| Compound | Symmetry | System | Method | Remark | Surface energy [J/m2] | measured |
|---|---|---|---|---|---|---|
| (210)-oriented zinc-blende indium(III) antimonide surface | - | - | r2SCAN+rVV10 | - | 0.66 | - |
| Bi2AsSe | R-3m | (10-17) surface | r2SCAN+rVV10 | perhaps lowered by a distortion | 0.32 | - |
| (10-10)-oriented Cu<sub>2</sub>Zn surface | P-3m1, trigonal | - | DFT (r2SCAN) | - | 1.38 | - |
| (123)-oriented Sc<sub>6</sub>MgIr<sub>5</sub> surface | Immm, orthorhombic | - | DFT (r2SCAN) | - | 1.72 | - |
| (11-2)-oriented HgCd<sub>2</sub>O<sub>3</sub> surface | C2/m, monoclinic | - | DFT (r2SCAN) | - | 0.53 | - |
| (20-21)-oriented NaPt<sub>3</sub>Ga<sub>2</sub> surface | P6/mmm, hexagonal | - | DFT (r2SCAN) | - | 1.17 | - |
| (201)-oriented zirconium oxide surface | P4<sub>2</sub>/nmc, tetragonal | - | DFT (r2SCAN) | - | 1.34 | ZrO2 (tetragonal, P42/nmc): mean surface energy 0.9 J/m² (powder, nanostructure, surface enthalpy, nanocrystalline, area from XRD crystallite size, oxide melt solution calorimetry) |
| (11-20)-oriented ScVNi<sub>2</sub>Sn<sub>2</sub> surface | R3m, rhombohedral | nonmagnetic calculation | DFT (r2SCAN) | - | 1.83 | - |
| Rh | Fm-3m | (111) surface | DFT (r2SCAN) | - | 2.27 | - |
| (310)-oriented spinel Y<sub>2</sub>MgSe<sub>4</sub> surface | - | - | DFT (r2SCAN) | - | 0.65 | - |
| SmNi₂Sb₂ | P4/nmm | (2 0 1) surface plane, spin-restricted | r2SCAN+rVV10 | - | 1.17 | - |
| (201)-oriented BiSbS<sub>3</sub> surface | Pnma, orthorhombic | - | r2SCAN+rVV10 | - | 0.34 | - |
| Ta6Zn7 | R-3m | (01-12) surface | DFT (r2SCAN) | - | 2.39 | - |
| Mn2Co3Si | Cmmm | (132) surface | DFT (r2SCAN) | - | 2.34 | - |
| (10-11)-oriented GaThSbO<sub>6</sub> surface | P312, trigonal | - | DFT (r2SCAN) | may be polar | 1.29 | - |
| Nb3Ga2 | P4/mbm | (301) surface | DFT (r2SCAN) | - | 2.49 | - |
| Ti5AlSb2 | I4/mcm | (101) surface | DFT (r2SCAN) | - | 1.68 | - |
| Ba2ZnSb2 | Ibam | (130) surface | r2SCAN+rVV10 | - | 0.56 | - |
| (120)-oriented Ta<sub>2</sub>Pd<sub>3</sub>Se<sub>8</sub> surface | Pbam, orthorhombic | - | DFT (r2SCAN) | - | 0.20 | - |
| (211)-oriented Nb<sub>4</sub>NiGe surface | I422, tetragonal | nonmagnetic calculation | DFT (r2SCAN) | - | 2.39 | - |
| MgAg6Sn | Pmm2 | (001) surface | DFT (r2SCAN) | - | 0.76 | - |
| V4SiC2 | Cmcm | (131) surface | DFT (r2SCAN) | - | 2.40 | - |
| (103)-oriented Cr<sub>6</sub>O<sub>11</sub> surface | P-1, triclinic | - | DFT (r2SCAN) | - | 1.23 | - |
| (102)-oriented ZnIn<sub>2</sub>SnP<sub>4</sub> surface | I-42m, tetragonal | - | r2SCAN+rVV10 | - | 0.91 | - |